Crystal  Space group  Functional  Transverse sound velocity v_t of the polycrystalline aggregate [km s⁻¹]  Debye temperature Θ_D from the average sound velocity [K]
monoclinic HfZrGe2O8  No. 8  MACE-MPA-0 (machine-learned potential)  2.119  302.1
monoclinic Sc6AlInN8  No. 8  PET-MAD-S 1.6 (machine-learned potential)  5.564  820.0
orthorhombic CoNiIrSi6  No. 44  PET-OMat-S (machine-learned potential)  2.604  364.3
monoclinic Pd6BiSb3Se4  No. 8  PET-OMAD-S (machine-learned potential)  1.355  166.9
monoclinic Li4Ga4Al2SnGe  No. 8  PET-OMat-S (machine-learned potential)  2.147  268.9
monoclinic AlIn2GaN4  No. 6  PET-MAD-S 1.6 (machine-learned potential)  3.615  508.7
orthorhombic ThAl2Pt  No. 63  PBEsol  2.066  255.2
monoclinic Cd3HgSTe2Se  No. 8  PBEsol  1.502  161.8
monoclinic Pd4SiGe3  No. 6  PET-MAD-S 1.6 (machine-learned potential)  2.422  321.4
SrCa2Ga3Ge3H3  R3  SevenNet-0+D3(BJ) (machine-learned potential)  1.901  245.1
In5AlP6  Pm  PET-OMat-S (machine-learned potential)  2.778  313.3
tetragonal Sc2CN  No. 123  r2SCAN+D3(BJ)  5.447  786.9
monoclinic Zn2InGa3Te8  No. 5  PET-MAD-S 1.6 (machine-learned potential)  1.934  202.0
cubic In3GaN4  No. 215  PET-MAD-S 1.6 (machine-learned potential)  3.098  423.6
monoclinic NiPtCd2Al8  No. 10  PET-OMat-S (machine-learned potential)  2.347  295.9
trigonal Mg3Zn2CdTe6  No. 157  PET-OMat-S (machine-learned potential)  1.808  187.7
tetragonal HfZrN2  No. 123  r2SCAN  3.940  572.7
orthorhombic AgCuAl2  No. 44  PBE  2.398  322.9
B12AsP  R3m  PET-OMat-S (machine-learned potential)  7.274  1143
cubic La3GdPt4Bi4  No. 215  SevenNet-0+D3(BJ) (machine-learned potential)  1.526  171.3
V2TaNbO8  C222  SevenNet-l3i5 (machine-learned potential)  2.744  393.2
cubic Mg8Si3Ge  No. 221  PET-OMat-S (machine-learned potential)  4.462  527.1
cubic Si4Ge3C  No. 215  PET-MAD-S 1.6 (machine-learned potential)  4.079  513.7
cubic Al3BP4  No. 215  revPBE+D3  4.939  621.5